Simulation summary

MACE-MPA-0 (machine-learned potential) run on Ga4Ni2CoCa (space group R-3m) finished: shear modulus (Hill average) = 41.64 GPa, Young's modulus (Hill average) = 106.7 GPa, elastic constant C11 = 171.9 GPa, elastic constant C12 = 65.27 GPa, elastic constant C13 = 42.27 GPa, elastic constant C33 = 111.6 GPa
r2SCAN+SOC run on IrRuLa4 (space group Cmmm), (1 0 0) surface, d_slab = 4.7 Å finished: work function = 2.79 eV
PBEsol+DMFT run on In5Ti4Sc (space group P4/mmm) finished: largest lasting moment of a d shell in the paramagnet = 0.448 μB, largest instantaneous moment of a d shell = 1.695 μB, mass enhancement of the quasiparticles = 1.336
r²SCAN run on Ti4N5 (space group I4/m), W on the Ti site (WTi), 1 in every 16 substituted finished: substitution energy = 2.59 eV
LDA run on La3NTeSe (space group P21/m), (1 1 0) surface, d_slab = 7.6 Å (remark: doubtful: it includes the strain energy of another functional's geometry) finished: surface energy = 0.81 J/m²
PBEsol run on CsC2N5 (space group C2/c), (001) surface, 6.0 Å film finished: electron affinity = 2.15 eV
PBEsol run on Al4CoRhRu2 (space group R3m), (11-20) surface, d_slab = 6.2 Å finished: mean distance to the nearest neighbour = 2.503 Å, distance between the film's outermost nuclei = 4.204 Å, shortest distance between two atoms = 2.441 Å
HSE06 run on AgCu2GaS4 (space group Pmn21), (110) surface, 9.7 Å film (remark: doubtful: it includes the strain energy of another functional's geometry) finished: surface energy = 0.22 J/m²